copper silver phosphide (CuAgP4) (space group P-1) | r²SCAN | E_f: -0.1 eV per atom
intermetallic Ta3Ru2 (space group Cmmm) | r²SCAN | E_f: -0.3 eV per atom
ordered SrHf0.5Ti0.5O3 (space group I4/m) | r2SCAN+rVV10 | E_f: -3.6 eV per atom
Ba2Pd(PO4)2 (space group C2/m) | r²SCAN | E_f: -2.6 eV per atom
InGaS2 (space group R3m) | HSE06 | E_f: -0.7 eV per atom
copper chromium sulfide (CuCrS2) (space group R3m) | r2SCAN+rVV10 | E_f: -0.8 eV per atom
SiO(SeO3) (space group C2/m) | r2SCAN+rVV10 | E_f: -1.8 eV per atom
K4Zn7Sn6Sb10 (space group R3m) | HSE06 | E_f: -0.2 eV per atom
GaSi2PO2N4 (space group P1) | r²SCAN | E_f: -1.4 eV per atom
LiAgCdSnSe4 (space group Pc) | r²SCAN | E_f: -0.7 eV per atom
hafnium nitride (Hf2N) (space group R-3m) | rev-vdW-DF2 | E_f: -1.3 eV per atom
MgInAlGeAs4 (space group I-4) | r²SCAN | E_f: -0.4 eV per atom
potassium mercury tin telluride (K2HgSnTe4) (space group I-4) | r²SCAN | E_f: -0.7 eV per atom
Pt3Te22 (space group Cm) | r2SCAN+rVV10 | E_f: -0.1 eV per atom
aluminum chromium sulfide (Al3CrS6) (space group R3) | r²SCAN | E_f: -1.2 eV per atom
ZnB2S4 (space group I-4) | r2SCAN+rVV10 | E_f: -0.6 eV per atom